[PBE] rock-salt ScN(001) surface [Fm-3m], 11.3 Å thick film: electron affinity (EA) = 3.5 eV
[HSE06@PBE] AgBiOCl2 [Cmcm], sheet, 2 layers (remark: doubtful: the cells may differ in a second way, such as a distortion that only some of them made, so their differences needn't come from the stated change): electron affinity (EA) = 3.6 eV
[PBE0@PBE] MgZnTe2 [P3m1], (11-20) surface, 13.4 Å film: electron affinity (EA) = 3.1 eV
[HSE06@PBE] ordered Sn0.5Ge0.5Se [Pmc21], 2D sheet, 2L (remark: doubtful): electron affinity (EA) = 3.1 eV